Computed values

monoclinic Rh1 Sb1 Se5 Zr1 (space group Pm)
functional: r2SCAN+rVV10
formation enthalpy: -0.83 eV/atom

Sb2Po2Se (space group R-3m)
functional: r2SCAN+D4
formation enthalpy: -0.14 eV/atom

triclinic N2 Ti1 Y2 (space group P1)
functional: r²SCAN
formation enthalpy: -1.55 eV/atom

orthorhombic As1 Cu1 Se1 Th1 (space group Pnma)
functional: r²SCAN
formation enthalpy: -1.16 eV/atom

tetragonal C3 Cr4 Nb2 (space group P4/mmm), no spin
functional: r²SCAN
formation enthalpy: -0.04 eV/atom

tetragonal Ge1 O6 Zr2 (space group I4₁/a)
functional: r²SCAN
formation enthalpy: -3.10 eV/atom

Si3S4 (space group I-4m2)
functional: r2SCAN+rVV10
formation enthalpy: -0.58 eV/atom

orthorhombic B1 Fe1 Ni2 O5 (space group Cmcm)
functional: r2SCAN+U
formation enthalpy: -1.77 eV/atom